* Pd$_{4}$Sr$_{3}$As$_{4}$ (space group Pmmm): r2SCAN Fermi-level density of states 0.31 per eV per atom
* Al$_{4}$Ga$_{2}$PtY (space group P4/mmm): r2SCAN Fermi-level density of states 0.18 per eV per atom
* Ru$_{3}$Fe$_{3}$MgP$_{4}$ (space group P-6m2): r2SCAN Fermi-level density of states 0.40 per eV per atom
* In$_{5}$S$_{8}$ (space group F-43m): r2SCAN Fermi-level density of states 0.53 per eV per atom
* Ce8Re13B12 (space group R-3m): r2SCAN Fermi-level density of states 0.86 per eV per atom
* Ga$_{6}$YLa (space group P4/mmm): r2SCAN Fermi-level density of states 0.49 per eV per atom
* ZnMnHf$_{2}$ (space group P4/mmm): r2SCAN Fermi-level density of states 0.48 per eV per atom
* InAu$_{5}$Pd$_{4}$ (space group P-1): r2SCAN Fermi-level density of states 0.26 per eV per atom
* Zn$_{3}$CuPt$_{2}$ (space group P-3m1): r2SCAN Fermi-level density of states 0.31 per eV per atom
* NiYSi (space group I4$_{1}$md): r2SCAN Fermi-level density of states 0.62 per eV per atom
* MnFe3Ir12 (space group P4/mmm): r2SCAN Fermi-level density of states 0.79 per eV per atom
* WMoRh4 (space group C2/m): r2SCAN Fermi-level density of states 1.01 per eV per atom
* Sc2AlGe2 (space group Immm): r2SCAN Fermi-level density of states 0.47 per eV per atom
* GaCu$_{3}$Sr$_{2}$Ge$_{4}$ (space group P-4m2): r2SCAN Fermi-level density of states 0.33 per eV per atom
* Ga$_{5}$Ru$_{6}$Hf (space group Cmmm): r2SCAN Fermi-level density of states 0.78 per eV per atom
* Hf3Zr3Al2 (space group R32): r2SCAN Fermi-level density of states 0.90 per eV per atom
* GaIrGe$_{2}$ (space group Cmcm): r2SCAN Fermi-level density of states 0.19 per eV per atom
* Ga$_{2}$Mn$_{5}$B$_{2}$ (space group Cmce): r2SCAN Fermi-level density of states 0.32 per eV per atom
* SnAu$_{5}$Ca$_{6}$ (space group Immm): r2SCAN Fermi-level density of states 0.50 per eV per atom
* MgGa8 (space group I4/mmm): r2SCAN Fermi-level density of states 0.35 per eV per atom
* In$_{2}$Mg$_{3}$Sc$_{4}$ (space group P-3m1): r2SCAN Fermi-level density of states 0.47 per eV per atom
* FrPdTe (space group C2/m): r2SCAN+rVV10 Fermi-level density of states 0.30 per eV per atom
* GaMo$_{2}$B (space group P6$_{3}$/mmc): r2SCAN Fermi-level density of states 0.48 per eV per atom
* Zr$_{4}$SiTe$_{5}$ (space group C2/m): r2SCAN+rVV10 Fermi-level density of states 0.42 per eV per atom